Calculated properties

We ran PET-OMAD-S (machine-learned potential) on KInSe$_{2}$ in P$\bar{3}$m1 and found that its incompressibility is 38 GPa.
We ran PBEsol+D3 on BeCdHgTe3 in Cm and found that its electron effective mass m* is 0.07 m_0.